H interstitial near the GeO2–Ge(111) interface, 2.2 Å into the amorphous GeO2 from interface 1, bonded to 1 O at charge +1, bonded to 1 O at charge -1, Fermi level at the VBM of Ge, against H2 molecules; HISS (remark: one site in one model; the H stays a proton, with its electrons on the stack's own atoms; not checked against measurements); formation energy (charge 0): 0.67 eV
polar-face SiO2/4H-SiC structure with one Si atom near the interface replaced by Al, 5.9 Å into the 4H-SiC from interface 1, the Si face, (0001), of 4H-SiC against SiO2, at a site bonded to 4 C, Fermi level at the VBM of 4H-SiC, against fcc Al and Si; DFT (r2SCAN) (remark: one site in one model; not checked against measurements); formation energy (charge 0): 1.75 eV; formation energy (charge -1): 2.04 eV
a Si vacancy near the interface of Si2N2O on Si(001), 9.0 Å into the Si from interface 2, at a site bonded to 4 Si, Fermi level at the VBM of Si, against Si; HISS (remark: one site in one model; a broken-symmetry spin state; not checked against measurements); formation energy (charge 0): 4.48 eV
SiHCl2 adsorbed on Si-terminated NbSi2(10-12) precovered with 11.7 F per nm², 1.53 nm² cell; r2SCAN+rVV10//rev-vdW-DF2 (remark: the same calculation in rev-vdW-DF2 missed its lab check on clean surfaces; the surface itself rearranges; the layer has a lower arrangement that the search missed; may include a further rebuilding of the surface); formation energy (against HCl(g), SiH4(g) and H2(g)): -2.62 eV
AlClI adsorbed on Al-terminated Ni2Al3(10-11); RPBE//rev-vdW-DF2 (remark: the same calculation in rev-vdW-DF2 missed its lab check); formation energy (against Al(s), HCl(g), HI(g) and H2(g)): -3.00 eV
cyclo[CCCHCH(O)CHCH] adsorbed on Ir(100); rev-vdW-DF2 (remark: this method missed its lab check); formation energy (against H2O(g), CH4(g) and H2(g)): 5.92 eV
Al(CH3)F adsorbed on Rh(100); optB88-vdW//rev-vdW-DF2 (remark: the same calculation in rev-vdW-DF2 missed its lab check); formation energy (against Al(s), CH4(g), HF(g) and H2(g)): -2.77 eV
W(CH3) adsorbed on Si-terminated tetragonal WSi2(112) precovered with 4.8 CH per nm², slab cell with a surface area of 1.24 nm²; optB88-vdW//rev-vdW-DF2 (remark: the same calculation in rev-vdW-DF2 missed its lab check on clean surfaces; the surface itself rearranges); formation energy (against W(s), CH4(g) and H2(g)): 0.81 eV; change in adsorption energy from the clean surface (positive if weaker): -0.14 eV
near-interfacial O_i defect in an a-Al2O3/a-SiO2 stack, 3.4 Å into the amorphous Al2O3 from interface 1, bonded to 1 O + 1 Si at charge +1, bonded to 2 Si at charge -2, Fermi level at the VBM of amorphous Al2O3, against O2 molecules; hybrid DFT (HSE06) (remark: one site in one model; its depth differs with its charge; not checked against measurements); formation energy (charge +1): 0.23 eV; formation energy (charge -1): 3.94 eV
AlCpI adsorbed on Al/Cu-terminated θ-CuAl2(101); r2SCAN+rVV10//rev-vdW-DF2 (remark: the same calculation in rev-vdW-DF2 missed its lab check; some starts fell apart, so it may be short-lived); formation energy (against Al(s), CH4(g), HI(g) and H2(g)): 4.20 eV
oxygen vacancy near the HfO2/GaAs(110) interface, 4.2 Å into the amorphous HfO2 from interface 1, the upper (110) face of GaAs against HfO2, at a site bonded to 4 Hf, Fermi level at the VBM of GaAs, against O2 molecules; HISS (remark: one site in one model; the defect moves or rebonds away from this site; a lower structure may be missing; not checked against measurements); formation energy (charge +2): 3.39 eV
CH3CNHCH3* on Co/Si-terminated CoSi2(110); rev-vdW-DF2 (remark: this method missed its lab check); formation energy (against CH4(g), NH3(g) and H2(g)): 2.18 eV
AlI2 adsorbed on η2-CuAl(001) terminated by Al and Cu (axes b < c < a); r2SCAN+rVV10//rev-vdW-DF2 (remark: the same calculation in rev-vdW-DF2 missed its lab check; some starts fell apart, so it may be short-lived); formation energy (against Al(s), HI(g) and H2(g)): -3.50 eV
V_O defect in amorphous Ga-Zn oxide, Ga/Zn = 1/5, average over 8 sites with 1 Ga + 2 Zn around the O site, EF at the CBM, relative to ½O2; hybrid DFT (HSE06) (remark: a learned potential made the glass; not checked against measurements); formation energy (charge +2): 4.02 eV
Al(C2H5)Cl* on Al/Ru-terminated RuAl(110); rev-vdW-DF2 (remark: this method missed its lab check); formation energy (against Al(s), CH4(g), HCl(g) and H2(g)): -1.60 eV
interstitial Ag near the interface of amorphous HfO2 on amorphous InGaZn4O7, 3.7 Å into the amorphous InGaZn4O7 from interface 2, bonded to 4 O at charge +5, bonded to 3 O + 3 Zn at charge +1, Fermi level at the VBM of amorphous InGaZn4O7, against fcc Ag; DFT (r2SCAN) (remark: one site in one model; includes a wider rearrangement of the stack; the defect moves or rebonds away from this site; its depth differs with its charge; not checked against measurements); formation energy (charge +4): -1.08 eV; formation energy (charge +3): -0.86 eV; formation energy (charge +2): -0.61 eV